DFT results

Within HSE06, SnLi₂F₆(0 0 1) surface (No. 136) (d_slab = 18.4 Å) is found to have a calculated direct gap Eg,dir of 7.745 eV.
Within HISS, TiMn₂Se₄(0 1 0) surface (No. 8) (d_slab = 3.5 Å) is found to have a calculated VBM–CBM gap of 2.55 eV.
Within HSE06, Mo₂V₉(1 1 0) surface (No. 12) (d_slab = 11.9 Å) is found to have a calculated VBM–CBM gap of 0.00 eV.
Within HSEsol, Pd₃K₂Te₄(0 0 1) surface (No. 69) (d_slab = 6.7 Å) is found to have a calculated direct gap Eg,dir of 1.508 eV.
Zn₅AgPt₄(1 1 0) surface (No. 123) (d_slab = 8.0 Å) was studied in LDA (remark: doubtful: it includes the strain energy of another functional's geometry), where its surface energy per unit area equals 2.24 J m⁻².
Within r2SCAN+D3(BJ), Ta₂Hf₃S₅Se₅ (No. 156) is found to have an a of 3.585 Å and a length of lattice vector c of 30.28 Å.
Within HSE06, a neutral F interstitial defect in MoNbSeTe₃ (No. 156) (24-atom supercell, referenced to the pure elements) (remark: doubtful: it includes the strain energy of another functional's geometry) is found to have a formation enthalpy of -2.00 eV.
A neutral Cr vacancy defect (next to 4 Cr and 4 V) in Cr₃V (No. 63) (32 atoms per supercell) was studied in MS-B86bl, where its density of states N(E) averaged over approximately EF ± 0.4 eV equals 0.721 states/eV per atom.
Within r²SCAN, NbTa₂KRb₂O₉ (No. 156) is found to have an ε∞ (isotropic average) of 4.838, a directionally averaged long-wavelength refractive index of 2.200 and a signed birefringence (nε − nω) of -0.065.
The (11-20) surface of NbTi2SiC4 (P3m1) (6.5 Å film) was studied in optB88-vdW, where its density of states N(E) averaged over approximately EF ± 0.2 eV equals 0.426 states/eV per atom.
Within HSE06, the (11-20) surface of Al5PSb4 (R3m) (8.5 Å film) is found to have a surface energy per unit area of 0.58 J m⁻².
RhRu₃ (No. 44) was studied in MACE-MPA-0 (machine-learned potential), where its K0 equals 348 GPa.
Within PBEsol+DMFT, the (10-10) surface of NbMnAs (P-62m) (11.1 Å film) (remark: not the ground state) is found to have a max. long-lived d moment (PM state) of 3.091 μ_B and a maximum instantaneous local moment of a d shell of 3.337 μ_B.
A sheet of CoS₂O₆F₂ (No. 147) (1-layer slab) was studied in HSE06, where its calculated VBM–CBM gap equals 4.93 eV.
The (11-20) surface of MgY2CoO6 (R-3) (8.1 Å film) was studied in r2SCAN+rVV10, where its largest single-site spin moment (m_max) equals 2.128 μ_B.
A neutral Ti self-interstitial in TiMnF₆ (No. 148) (32 atoms per supercell) was studied in GAM, where its net spin magnetization integrated over the cell equals 24 μ_B and its largest single-site spin moment (m_max) equals 4.611 μ_B.
ordered Ga₀.₂Al₀.₈N(1 0 0) surface (No. 82) (d_slab = 10.4 Å) was studied in PBEsol, where its surface energy per unit area equals 4.09 J m⁻².
Cu₂Pd₅Ti (No. 139) was studied in EAM (force field) (remark: without LO-TO splitting), where its top zone-centre optical mode equals 253 cm⁻¹.
Within PBEsol+DMFT, InPd₄Y₅ (No. 123) is found to have a max. long-lived d moment (PM state) of 0.015 μ_B, a maximum instantaneous local moment of a d shell of 0.760 μ_B and a QP mass enhancement of 1.006.
A sheet of GeI₂ (No. 164) (1-layer slab) was studied in TASK, where its calculated direct gap Eg,dir equals 3.249 eV.
SnTe₂(101̄0) surface (No. 164) (d_slab = 11.1 Å) was studied in PBEsol, where its surface energy per unit area equals 0.43 J m⁻².
MoTa₃(0 1 0) surface (No. 11) (d_slab = 9.2 Å) was studied in r²SCAN, where its surface energy per unit area equals 2.68 J m⁻².
Within r²SCAN, TaZrSr₂O₆ (No. 2) is found to have an a of 5.746 Å, a lattice parameter b of 5.749 Å and a length of lattice vector c of 5.758 Å.
Within WC, Li at the vanadium position in D022 Al₃V (No. 139) (1 out of 9) is found to have a density of states N(E) averaged over approximately EF ± 0.4 eV of 0.329 states/eV per atom.
Within optPBE-vdW, a (10-10) film of Pd2AuCuSn4 (about 11 Å thick) is found to have a WF of 4.43 eV.
A sheet of Bi2Te3-type In2Te3 (R-3m) (3 layers) was studied in LDA, where its WF equals 5.54 eV.
Within r²SCAN, ordered Y₃Mg₀.₅Zn₁.₅Ga (No. 8) is found to have a formation energy per atom of -0.47 eV per atom.
Within GAM, Sc₄AsSe₄(1 1 0) surface (No. 87) (d_slab = 18.0 Å) is found to have a WF of 3.77 eV.
Within PBEsol, GaRhSr(1 0 1) surface (No. 129) (d_slab = 11.2 Å) is found to have a surface energy per unit area of 1.07 J m⁻².
The (010) surface of Ir6Zn5Ge (Cmmm) (12.7 Å film) was studied in PBEsol, where its density of states N(E) averaged over approximately EF ± 0.2 eV equals 0.644 states/eV per atom.
As at the Te position in ordered GaTe₀.₅Se₀.₅ (No. 187) (1 out of 8) was studied in PET-OMat-S+D3(BJ) (machine-learned potential), where its ΔE_sub equals 0.70 eV.
Ni₇W₆(101̄1) surface (No. 166) (d_slab = 8.0 Å) was studied in vdW-DF3-opt1, where its WF equals 4.79 eV.